Calculated properties

When W replacing Nb (W_Nb) in VNbO4 (Pmma) (substituted fraction x = 1/4) is calculated with WC (remark: doubtful: the moment doesn't fit the electron count, so bands are partly filled on this k-mesh), the computed energy gap between occupied and unoccupied states is 0.000 eV.
When B substituting for C (site 2 of 3) in Zr7C3N4 (Cm) (1 in 9) is calculated with DFT (LDA), the electronic DOS in a window of about ±0.4 eV centered on the Fermi energy is 0.246 states/eV per atom.
We ran DFT-r2SCAN on the Y5PtSe4(100) surface (I4/mmm) (4.0 Å thick) and found that its ⟨d_NN⟩ is 2.749 Å, its extent of the slab's atomic coordinates along the surface normal is 2.539 Å and its minimum interatomic distance is 2.645 Å.
When Zr replacing Hf (Zr_Hf) (site 3 of 4) in Hf4TaNb3N8 (Pm) (substituted fraction x = 1/8) is calculated with SG4, the electronic DOS in a window of about ±0.4 eV centered on the Fermi energy is 0.277 states/eV per atom.